First-principles data

r2SCAN+rVV10 predicts that CH3NH3SnCl3 in Pm has an E_f of -0.67 eV atom⁻¹.

r2SCAN gives Y2NiGa3 in P3m1 an E_f of -0.69 eV atom⁻¹.

r2SCAN gives CaNiIr2Al4 in R-3m an E_f of -0.74 eV atom⁻¹.

r2SCAN predicts that La3IrZn3 in C2/m has an E_f of -0.46 eV atom⁻¹.

r2SCAN predicts that TmCuSi in P63/mmc has an E_f of -0.74 eV atom⁻¹.

r2SCAN gives La5Ir3In2 in I2_13 an E_f of -0.76 eV atom⁻¹.

r2SCAN predicts that RhPd2Pt9 in P4/mmm has an E_f of -0.03 eV atom⁻¹.

r2SCAN+rVV10 gives C5H9EuN2O8 in C222_1 an E_f of -1.02 eV atom⁻¹.